2H-MoTe2 (P63/mmc) with Br on 1.56% of the Te sites (4.1×10²⁰ cm⁻³) (bulk layered crystal, periodic array of neutral dopants, at the undoped r2SCAN+rVV10 lattice, site symmetry 3m, no spin-orbit coupling) was studied in LAK on r2SCAN+rVV10 geometries (remark: not checked against measurements; another form is close in energy, and other methods may prefer it), where its EF − EC (rigid-band approximation, undoped host at the same electron concentration) equals 0.105 eV and its rigid-band density of states at the Fermi level of the undoped host at the same electron concentration equals 6.2e+21 per eV per cm³. InAlP₂, P-4m2 phase, with 6.25% of P replaced by Te (1.4 × 10^21 cm^-3) (periodically doped ordered alloy, neutral impurities, r2SCAN cell parameters from before doping, excluding SOC) was studied in LAK on r2SCAN geometries (remark: not checked against measurements; the sampled k-points may miss some valleys), where its EF − E_CBM equals 0.360 eV. Within HSE06 on r2SCAN geometries, c-BN:O (F-43m) with O_N on 6.25% of N sites, 5.3×10²¹ cm⁻³ (neutral dopants in a periodic supercell, undoped r2SCAN lattice parameters, without SOC) (remark: not checked against measurements) is found to have an EF − EC (undoped host with the same number of electrons in jellium) of 1.209 eV. ZnO in the P63mc structure containing 5.9×10²⁰ titanium impurities per cubic centimeter on 1.39% of the zinc lattice positions (neutral dopants in a periodic supercell, undoped r2SCAN lattice parameters, without SOC) was studied in TASK on r2SCAN geometries (remark: not checked against measurements), where its EF − EC (undoped host with the same number of electrons in jellium) equals 1.149 eV. Within HSE06 on r2SCAN geometries, hexagonal wurtzite CdSe (P6₃mc) containing 4.9×10²⁰ Ga per cm³ on Cd sites, 2.78% of them (periodic doping, neutral charge state, lattice vectors held at pristine r2SCAN+rVV10 values, SOC off) (remark: not checked against measurements) is found to have an EF − EC (rigid-band approximation, undoped host at the same electron concentration) of 1.107 eV and a rigid-band density of states at the Fermi level of the undoped host at the same electron concentration of 1e+21 per eV per cm³. Within r²SCAN, hexagonal wurtzite CdS (P6₃mc) containing 2.8×10²⁰ Ga per cm³ on Cd sites, 1.39% of them (periodic doping, neutral charge state, lattice vectors held at pristine r2SCAN+rVV10 values, SOC off) (remark: not checked against measurements) is found to have an EF − E_CBM of 0.673 eV. Within LAK on r2SCAN geometries, InN (P63mc) with Si on 2.78% of the In sites (8.9×10²⁰ cm⁻³) (periodic array of neutral dopants, at the undoped r2SCAN lattice, no spin-orbit coupling) (remark: not checked against measurements) is found to have an EF − E_CBM of 1.496 eV. Al-substituted ZnTe (F-43m, 1.56% Al occupancy on the Zn site, 2.8×10²⁰ cm⁻³) (periodic doping, neutral charge state, lattice vectors held at pristine r2SCAN+rVV10 values, SOC off) was studied in TASK on r2SCAN geometries (remark: not checked against measurements; the sampled k-points may miss some valleys), where its EF − E_CBM equals 0.384 eV. MgZnO2 (Pmc21) with W on 3.12% of the Mg sites (6.6×10²⁰ cm⁻³) (ordered alloy, periodic array of neutral dopants, at the undoped r2SCAN lattice, site symmetry m, no spin-orbit coupling) was studied in TASK on r2SCAN geometries (remark: not checked against measurements; another form is close in energy, and other methods may prefer it), where its EF − E_CBM equals 0.607 eV. Se-substituted AlAs (F-43m, 3.12% Se occupancy on the As site, 6.8×10²⁰ cm⁻³) (neutral dopants in a periodic supercell, undoped r2SCAN lattice parameters, without SOC) was studied in HSE06 on r2SCAN geometries (remark: not checked against measurements), where its EF − E_CBM equals 0.327 eV. Within r²SCAN, GaSb (F-43m) with Te on 3.12% of the Sb sites (5.5×10²⁰ cm⁻³) (periodic array of neutral dopants, at the undoped r2SCAN+rVV10 lattice, no spin-orbit coupling) (remark: not checked against measurements; the sampled k-points may miss some valleys) is found to have an EF − EC (undoped host with the same number of electrons in jellium) of 0.539 eV. Within r²SCAN, c-SrTiO₃:La (Pm-3m) with La_Sr on 12.5% of Sr sites, 2.1×10²¹ cm⁻³ (neutral dopants in a periodic supercell, undoped r2SCAN lattice parameters, without SOC) (remark: not checked against measurements; forms that distort the whole host were lower) is found to have an EF − EC (rigid-band approximation, undoped host at the same electron concentration) of 0.220 eV and a rigid-band density of states at the Fermi level of the undoped host at the same electron concentration of 1.6e+22 per eV per cm³. ZnO in the P63mc structure containing 5.9×10²⁰ lanthanum impurities per cubic centimeter on 1.39% of the zinc lattice positions (neutral dopants in a periodic supercell, undoped r2SCAN lattice parameters, without SOC) was studied in LAK on r2SCAN geometries (remark: not checked against measurements), where its EF − EC (rigid-band approximation, undoped host at the same electron concentration) equals 0.835 eV and its rigid-band density of states at the Fermi level of the undoped host at the same electron concentration equals 1.4e+21 per eV per cm³. cubic ZnS (F-43m) with a 1.56% Br fraction on the S sublattice (4.0×10²⁰ cm⁻³) (neutral dopants in a periodic supercell, undoped r2SCAN lattice parameters, without SOC) was studied in TASK on r2SCAN geometries (remark: not checked against measurements), where its EF − EC (rigid-band approximation, undoped host at the same electron concentration) equals 0.638 eV and its rigid-band density of states at the Fermi level of the undoped host at the same electron concentration equals 1.2e+21 per eV per cm³. S-substituted BAs (F-43m, 1.56% S occupancy on the As site, 5.7×10²⁰ cm⁻³) (neutral dopants in a periodic supercell, undoped r2SCAN lattice parameters, without SOC) was studied in LAK on r2SCAN geometries (remark: not checked against measurements), where its EF − EC (rigid-band approximation, undoped host at the same electron concentration) equals 0.193 eV and its rigid-band density of states at the Fermi level of the undoped host at the same electron concentration equals 4.7e+21 per eV per cm³. Within LAK on r2SCAN geometries, InGaZnO4 (R3m) with Ce on 11.1% of the Zn sites (1.4×10²¹ cm⁻³) (crystal with Ga and Zn in separate layers, periodic array of neutral dopants, at the undoped r2SCAN lattice, no spin-orbit coupling) (remark: not checked against measurements) is found to have an EF − EC (rigid-band approximation, undoped host at the same electron concentration) of 1.309 eV and a rigid-band density of states at the Fermi level of the undoped host at the same electron concentration of 2.1e+21 per eV per cm³.